Calculated properties

[GGA-PBEsol] ruthenium aluminide (RuAl) in Pm-3m, No. 221, randomly distributed substitutional Nb on Al sites, Al-site fraction 12%, overall site fraction 6.1/100: density of states at the Fermi level = 0.74 states/(eV atom)
[r2SCAN+rVV10] clean monoclinic ZrO2(-111) surface, surface Zr atom (bonded to 5 O, and to O of the adsorbate; 1.1 Å below the adsorbate-free surface's top heavy atom) beside intact adsorbed CF3COOH, surface coverage 0.75 nm⁻² (remark: at best metastable, as a reacted form is lower; a bond of the surface opens): shortest bond length Zr-O = 2.05 Å, longest bond length Zr-O = 2.25 Å, bond length Zr-O (to the adsorbate) = 2.07 Å
[rev-vdW-DF2//r2SCAN+rVV10] N(SiH3)3 on a clean AlN(10-10) surface, coverage 1.08 per nm², reacted: split into Si3NH7 (on N) and 2 × H (on Al), 2 Si-H bonds opened (remark: not checked against measurements; other products may be lower): reactive adsorption energy from the gas (negative if exothermic) = -4.92 eV
[HSE06-D3//r2SCAN+rVV10] HBr adsorbed on β-Si3N4(0001) with 6.0 Si-H and 6.0 NH per nm², coverage 0.67 per nm², reacted: split into Br (unbound) and H (on N), 1 Br-H bond opened (remark: not checked against measurements; other products may be lower): reactive adsorption energy from the gas (negative if exothermic) = -0.79 eV
[harmonic transition-state theory on RPBE//rev-vdW-DF2] the reaction Ru(chd)(CO)3* → Ru(cyclo[CH2CHCHCHCHCH])(CO)3* + H* on Ru(10-15) precovered with 5.9 O per nm², 1.69 nm² cell, chd: 1,3-cyclohexadiene (remark: the layer rearranges into a higher form than its reference, and a lower one may exist; the search may have missed a lower arrangement of the layer; may be too fast, as any rise to the separated fragments isn't counted): log10 of the reaction probability per collision from the gas (300 °C, if the layer doesn't block it) = -20.5
[DD-PBE0 on HSE06 geometries] wurtzite GaN in P63mc, interstitial Rh, charge +1, spin 1, about C3v symmetry, nucleus: Ga with 4 N at 1.84 to 2.13 Å and 1 Rh at 2.30 Å, 2.3 Å from the atom with the most spin, mean of 3 alike: quadrupole coupling eQVzz/h of ⁶⁹Ga = -60.4 MHz, net spin on the atom (in its Voronoi cell) = -0.006 electrons
[HSE06] interfacial Ge dangling bond (Si₂Ge back-bonds) at SiO2 on unstrained Si0.5Ge0.5(001), 0.5 Å into the Si0.5Ge0.5 from interface 2, total charge 0, reaction: Ge-H + HCl → Ge-Cl + H2 (remark: one path at one site in one model; the start differs between HSE06 and r2SCAN; not checked against measurements): forward barrier = 1.42 eV, reaction energy (final less initial state) = 0.29 eV
[r2SCAN on HSE06 geometries] m-hafnium oxide, defect pair of a zirconium-on-hafnium substitution and a zirconium-on-hafnium substitution, charge -1, spin 1/2, about C1 symmetry, nucleus: O with 2 Hf at 2.11 to 2.25 Å and 2 Zr at 2.15 to 2.21 Å, 2.21 Å from the atom with the most spin (remark: in a test radical the isotropic part was over 25% off the all-electron value): isotropic ¹⁷O hyperfine coupling a = -4.07 MHz, axial ¹⁷O hyperfine coupling b (A∥ = a + 2b) = -5.96 MHz
[r²SCAN] 4H-silicon carbide, defect pair of an arsenic-on-silicon substitution and a magnesium-on-silicon substitution, 4H polytype, -1 charge state, Si site with 4 C neighbors at 1.88–1.89 Å (remark: such values missed their lab check): initial-state C 1s binding-energy shift from the perfect crystal (one atom 1.2 Å from the defect's centre) = -0.72 eV, initial-state C 1s binding-energy shift from the perfect crystal (mean over 2 atoms 2.5 Å from the defect's centre) = 0.48 eV, initial-state C 1s binding-energy shift from the perfect crystal (one atom 2.6 Å from the defect's centre, the lower in value of 2 sorts there) = -1.65 eV, initial-state C 1s binding-energy shift from the perfect crystal (one atom 2.6 Å from the defect's centre, the higher in value of 2 sorts there) = -1.55 eV, initial-state Si 2p binding-energy shift from the perfect crystal (mean over 2 atoms 2.7 Å from the defect's centre) = -0.48 eV, initial-state C 1s binding-energy shift from the perfect crystal (one atom 3.3 Å from the defect's centre) = 0.40 eV
[RPBE on r2SCAN geometries] TaN in P-6m2, Ge migration by the vacancy mechanism, on N's site, paired with a vacancy of N, rich limits set by the pure elements or spontaneous vacancies, ignoring other compounds (remark: the same calculation in r2SCAN missed its lab check; may not be converged with the cell's size; diffusion in real samples may be far faster): activation energy of diffusion with equilibrium vacancies (Ta-rich) = 5.98 eV, activation energy of diffusion with equilibrium vacancies (N-rich) = 7.87 eV
[rev-vdW-DF2] Hf(NH3)I3(a) → Hf(NH2)I3(a) + H(a) on HfN(100)-Hf/N (remark: this method puts whole depositions too far uphill): reaction energy (each species adsorbed separately) = -1.72 eV
[r2SCAN with HSE06 band edges] Al8As7Sb in F-43m, No. 216, tin-on-arsenic substitution, ordered-alloy host, Wyckoff position 24g, coordinated by 4 Al atoms (mean bond length 2.47 Å) (remark: such peaks were too low in GaN; this method missed its lab check on levels): emission peak if radiative (hole capture at charge -1) = 0.68 eV
[r2SCAN+rVV10] clean Si(001)-(2×1) surface, band of the antisymmetric N-H stretch of NH2 bonded to Ge (one mode per cell) at the reacting site after the step NH3(g) → NH2* + H* (at neighbouring atoms of two dimers in one row (bare Ge and bare Ge)), A_cell = 2.4 nm² (remark: not checked against measurements; the product may have lower forms): infrared intensity (per cell, field normal to the surface) = 2.2 km/mol
[rev-vdW-DF2] α-cristobalite SiO2(101) surface with 4.9 single silanol groups per nm², band of the Si-O stretch of OH bonded to Si (mixed with the motion of the slab's own bonds; 3 modes per cell) at the reacting site after the step Hf-O-H* + ZnEt2 → Hf-O-ZnEt* + C2H6 (earlier: HfCl4 binds at O-H and loses Cl as HCl, then H2O replaces the grafted group's Cl with OH, releasing HCl (three times)), A_cell = 1.6 nm² (remark: such values missed their lab check in r2SCAN+rVV10; the product may have lower forms): harmonic wavenumber (intensity-weighted mean) = 924 cm-1
[r2SCAN ΔSCF on HSE06 geometries] a-HfO2 on a-InGaZn4O7, Ga atom (bonded to 4 O at 1.83 to 1.94 Å; 2.8 Å from the defect's centre; 4.4 Å into the amorphous InGaZn4O7 from the interface) at an O vacancy (charge +2; 2.7 Å into the amorphous InGaZn4O7 from the interface) in a stack (remark: atoms' shifts narrowly missed their lab check; one small model of the interface; includes a wider rearrangement of the stack): core-level Ga 2p binding-energy shift (relative to the mean line inside the amorphous InGaZn4O7 without the defect) = 0.20 eV
[LDA] antipolar Pbca polymorph of ZrO2 co-substituted with lanthanum (6.25% of metal sites) and scandium (6.25% of metal sites) and compensated by oxygen vacancies (3.12% of oxygen sites), stress-free, Zr28La2Sc2O62 SQS supercell, one configuration (remark: not checked against measurements; a more distorted form of the stress-free polar phase is lower): energy relative to the polar Pca21 phase = -5.1 meV per formula unit
[r2SCAN+rVV10] volume diffusion of aluminum in copper (remark: the same calculation in r2SCAN missed its lab check): migration barrier of the pair of substitutional Al and a vacancy on Cu sites = 0.79 eV
[r2SCAN+rVV10] Hf0.5Zr0.5O2 (polar orthorhombic, No. 29) doped with Ga and P on 3.12% and 3.12% of the cation sites respectively, zero stress, one Hf15Zr15GaPO64 SQS supercell, coherent switching path through the t-phase (remark: this method missed its lab check; the tetragonal structure is distorted; real films switch at far lower fields): intrinsic coercive field from the path's steepest slope (forward) = 25.5 MV/cm, intrinsic coercive field from the path's steepest slope (backward) = 47.1 MV/cm
[LAK ΔSCF on r2SCAN geometries] amorphous In-Zn oxide (In:Zn = 1:5), Zn atom (with a share of the trapped electrons; neighbours O at 1.98, 2.06 and 2.09 Å; nearest metal Zn at 2.60 Å; 1.67 Å from the defect) at an O vacancy (charge 0; the missing O was bonded to 1 In and 3 Zn; nearest metals Zn at 1.7 Å, Zn at 1.7 Å, Zn at 1.7 Å, In at 2.5 Å and In at 3.4 Å) (remark: not checked against measurements; a learned potential made the glass): core-level Zn 2p binding-energy shift (relative to its element's mean in the defect-free film) = 0.05 eV
[r2SCAN+rVV10] hydrogenated amorphous silicon (a-Si:H) containing 10% hydrogen (H12Si108 supercell), reaction Si-H + NH3 → Si-NH2 + H2 of one molecule with one Si-H bond, cleaving one typical 1.5 Å bond, attacked Si center with r_Si–H = 1.50 Å and r_Si–Si = 2.30/2.32/2.32 Å, leaving H coordinated by 1 Si (remark: this method missed its lab check on reaction energies; a learned potential made the glass; some cells of the glass have a lower form): reaction energy (from the free gas and the empty glass, with the by-product removed to the gas, negative if favourable) = -0.29 eV
[HSE06 on r2SCAN geometries] amorphous In-Ga-Zn-O (In:Ga:Zn = 1:4:1), O atom (bonded to 3 Ga; 2.67 Å from the defect) at interstitial H (charge +1; as a hydroxyl; nearest metals Ga at 2.3 Å, In at 2.8 Å, Ga at 3.0 Å, Zn at 3.1 Å and Ga at 3.2 Å) (remark: such values missed their lab check; a learned potential made the glass; includes a lasting rearrangement of the glass): quadrupole coupling C_Q of ¹⁷O = 5.93 MHz
[TASK] an In vacancy near the interface of Al2O3 on In0.5Ga0.5As(110), 7.0 Å into the In0.5Ga0.5As from interface 2, the lower (110) face of In0.5Ga0.5As against Al2O3, at a site bonded to 4 As (remark: one site in one model; shallow levels aren't counted; the defect moves or rebonds away from this site): stable charge with the Fermi level at the VBM of In0.5Ga0.5As = 1 e, stable charge with the Fermi level at the CBM of In0.5Ga0.5As = -3 e
[PBEsol on HSE06 geometries] bixbyite indium oxide, defect pair of a magnesium-on-indium substitution and a magnesium-on-indium substitution, charge -1, spin 1/2, on the In site with 6 O at a mean 2.18 Å and the In site with 6 O at a mean 2.19 Å, about C1 symmetry, nucleus: In with 6 O at 2.12 to 2.27 Å, 2.27 Å from the atom with the most spin (remark: this charge is never the stable one; the isotropic part lacks core polarization): isotropic ¹¹⁵In hyperfine coupling a = -72.6 MHz, axial ¹¹⁵In hyperfine coupling b (A∥ = a + 2b) = -2.46 MHz
[RPBE//r2SCAN+rVV10] O/Ir(111) with 5.2 O atoms nm⁻² adsorbed on the originally clean surface, removal of one surface atom as IrO2(g), A = 0.76 nm² per surface cell (remark: not checked against measurements; an upper bound): removal energy (at the easiest site found, with any ligands taken from the surface) = 4.61 eV